When amorphous Ge38Te39Se23 is calculated with r²SCAN with HSE06's shift (remark: a learned potential made the glass), the index of refraction at 1550 nm is 3.754.

We ran r²SCAN+rVV10 on amorphous Ge48Sb17Se27S8 (remark: a learned potential made the glass) and found that its density is 4.983 g cm⁻³, its elastic modulus is 39.4 GPa, its average CN is 3.16, its mean bond length is 2.521 angstrom and its formation energy is -0.0371 eV/atom.

We ran r²SCAN+rVV10 on amorphous 49.3In2O3·41.8ZnO·9HfO2 (remark: a learned potential made the glass) and found that its density is 6.840 g cm⁻³, its elastic modulus is 108 GPa, its average coordination number of the cations is 5.32, its mean bond length is 2.119 angstrom and its formation energy is -1.86 eV/atom.

We ran r2SCAN on amorphous 73.9In2O3·13.9GeO2·12.2ZnO (remark: a learned potential made the glass) and found that its ε(0) is 15.2.

When amorphous In64Sn18Zn13Si5 oxide is calculated with r2SCAN (remark: a learned potential made the glass), the ε(0) is 14.6.

When amorphous Al0.65B0.35O0.766N0.49 is calculated with r²SCAN with HSE06's shift (remark: a learned potential made the glass), the calculated band gap energy by the Tauc method is 5.13 eV and the index of refraction at 633 nm is 1.774.

When amorphous 49.2Ta2O5·36.1HfO2·14.8La2O3 is calculated with r²SCAN+rVV10 (remark: a learned potential made the glass), the density is 7.872 g cm⁻³, the elastic modulus is 97.7 GPa, the average coordination number of the cations is 6.20, the mean bond length is 2.121 angstrom and the formation energy is -3.32 eV/atom.

When amorphous N53Si42O5 at 2.909 g/cm³ is calculated with r²SCAN+rVV10 (remark: a learned potential made the glass), the elastic modulus is 240 GPa, the mean bond length is 1.792 angstrom, the formation energy is -1.18 eV/atom and the pressure P is -6.9 GPa.

When amorphous Al54Si46 oxynitride with 19% N is calculated with r2SCAN (remark: a learned potential made the glass), the ε(0) is 7.26.

When amorphous Si69Zn31 oxide is calculated with r²SCAN+rVV10 (remark: a learned potential made the glass), the density is 2.935 g cm⁻³, the elastic modulus is 61.0 GPa, the average coordination number of the cations is 3.94, the mean bond length is 1.725 angstrom and the formation energy is -2.62 eV/atom.

We ran a learned potential on amorphous Ge28As18Se54 and found that its density is 4.269 g cm⁻³, its atomic density (N) is 33.62 atoms/nm³ and its mean coordination number (MCN) is 2.748.

When amorphous Ge8Se61S31 is calculated with r²SCAN with HSE06's shift (remark: a learned potential made the glass; this method failed a lab check: Tauc gap, between like materials), the calculated band gap energy by the Tauc method is 1.67 eV.